Calculated properties

r2SCAN gives a Ru2Ni3Cu2(11-20) slab in R-3m, #166 (6.5 Å film) a specific surface energy of 2.29 J/m^2.
SevenNet-0 (machine-learned potential) gives the (10-10) surface of Mg3Pd4Al2 in P-3m1 (11.3 Å film) a specific surface energy of 1.16 J/m^2.
PET-OMat-S (machine-learned potential) gives a D019 Ni3Sn(0001) slab (6.3 Å film) a specific surface energy of 1.39 J/m^2.
r2SCAN gives a Ga5PAs3Sb(010) slab in Cm, #8 (4.0 Å film) a specific surface energy of 0.54 J/m^2.
PBEsol gives a Pb2SnSTe2(11-20) slab in P3m1, #156 (11.0 Å film) a specific surface energy of 0.39 J/m^2.
HSE06 predicts that the (11-20) surface of AuSn2Sb in R3m (4.1 Å film) (remark: doubtful: it includes the strain energy of another functional's geometry) has a specific surface energy of 0.35 J/m^2.
PBEsol predicts that a Rb5H3Cl2(100) slab in C2/m, #12 (6.2 Å film) has a specific surface energy of 0.29 J/m^2.
PBEsol predicts that the (010) surface of MgIn3Sn2 in Cmmm (7.1 Å film) has a specific surface energy of 0.44 J/m^2.
HSE06 predicts that the (10-10) surface of YRh4Ga2Al in R-3m (3.7 Å film) (remark: doubtful: it includes the strain energy of another functional's geometry) has a specific surface energy of 1.85 J/m^2.
r2SCAN predicts that the (11-20) surface of Pt2PdNi4 in R3m (6.6 Å film) has a specific surface energy of 2.03 J/m^2.
HSEsol predicts that a MnGaB(110) slab in Cmmm, #65 (5.5 Å film) (remark: doubtful: it includes the strain energy of another functional's geometry) has a specific surface energy of 1.35 J/m^2.
PET-OMat-S (machine-learned potential) predicts that a GaAlPAs(11-20) slab in P3m1, #156 (5.9 Å film) has a specific surface energy of 0.67 J/m^2.
MACE-MPA-0 (machine-learned potential) predicts that the (110) surface of RhCoNiAl3 in P4mm (4.1 Å film) has a specific surface energy of 1.87 J/m^2.
HISS gives a TaCo4Ga3(100) slab in I4/mmm, #139 (4.1 Å film) (remark: doubtful: it includes the strain energy of another functional's geometry) a specific surface energy of 1.52 J/m^2.
r²SCAN+D3(BJ)-ATM gives a Rh2ZnSn4(10-11) slab in R-3m, #166 (11.1 Å film) a specific surface energy of 1.03 J/m^2.
LDA predicts that the (11-20) surface of Ti2ZrMoC4 in R3m (7.8 Å film) (remark: doubtful: it includes the strain energy of another functional's geometry) has a specific surface energy of 3.59 J/m^2.
r²SCAN+rVV10 predicts that a ZrW2MoN2(110) slab in P4mm, #99 (6.4 Å film) has a specific surface energy of 2.29 J/m^2.
LDA gives the (10-10) surface of CaAgBi in P63mc (4.2 Å film) (remark: doubtful: it includes the strain energy of another functional's geometry) a specific surface energy of 0.89 J/m^2.
LDA gives an Au5CuBi4(110) slab in I4, #79 (18.2 Å film) (remark: doubtful: it includes the strain energy of another functional's geometry) a specific surface energy of 0.80 J/m^2.
HISS+SOC gives the (11-20) surface of BaAgZn2 in R-3m (9.0 Å film) (remark: doubtful: it includes the strain energy of another functional's geometry) a specific surface energy of 0.65 J/m^2.
r2SCAN predicts that a BaCuPS4(100) slab in I-4, #82 (6.8 Å film) has a specific surface energy of 0.18 J/m^2.
optB88-vdW predicts that an Au4Sn2Bi3(001) slab in C2/m, #12 (8.1 Å film) (remark: doubtful: it includes the strain energy of another functional's geometry) has a specific surface energy of 0.46 J/m^2.
LDA predicts that an ordered PbSe0.5Te0.5(100) slab in I4_1/amd, #141 (6.3 Å film) (remark: doubtful: it includes the strain energy of another functional's geometry) has a specific surface energy of 0.26 J/m^2.
HSE06 predicts that the (101) surface of CaZn in Pm-3m (10.2 Å film) (remark: doubtful: it includes the strain energy of another functional's geometry) has a specific surface energy of 0.68 J/m^2.